First-principles data

Task: estimate the RPBE ΔSCF on r2SCAN+rVV10 geometries result for a C atom (bonded to 2 H and 2 C; one of 2 alike) of intact adsorbed (1,3-cyclohexadiene)(methylcyclopentadienyl)iridium on bare Ir(111) (coverage 0.98 per nm²) (remark: its lab check passed, but had no case like this; partly dissociated, with a bond stretched by over 18%; the hole is probably overscreened in this small cell; a charge-transfer final state, so the main line may lie higher).
Answer: core-level C 1s binding energy (from the Fermi level, calibrated to one measured line) 285.45 eV

Q: What does r2SCAN ΔSCF on r2SCAN+rVV10 geometries give for a C atom (in C6H6N; bonded to N and 2 C, and to W of the surface) of the adsorbed product of the step aniline → NHPh* + H* (aniline dissociates at a bond to H) on bare W(110) surface (adsorbate coverage of 0.88 per nm²) (remark: its lab check passed, but had no case like this; the product may have lower forms)?
A: The core-level C 1s binding energy (from the Fermi level, calibrated to one measured line) is 285.33 eV.